Calculated properties

According to r2SCAN, a (010)-oriented surface of CuTiGe in Pnma (9.5 Å film) has a near-Fermi-level density of states (DOS, window half-width ≈ 0.2 eV) of 0.659 states/eV per atom.